According to r2SCAN, Ni diffusion along the Σ3(111)[1-10] symmetric tilt GB in fcc Al (remark: this method missed its lab check) has a substitutional Ni energy relative to the most stable Ni site there of 0.00 eV, a relative energy of the substitutional Ni–vacancy pair on Al sites, referenced to the most stable Ni state there of 0.67 eV and a ΔE of the Ni interstitial or interstitialcy vs. the most stable Ni configuration there of 1.10 eV.
According to RPBE, diffusion of nickel along the Σ3 (111)[1-10] symmetrical tilt grain boundary in body-centered cubic tungsten (remark: the same calculation in r2SCAN missed its lab check) has a substitutional Ni energy relative to the most stable Ni site there of 0.18 eV and a ΔE of the Ni interstitial or interstitialcy vs. the most stable Ni configuration there of 0.00 eV.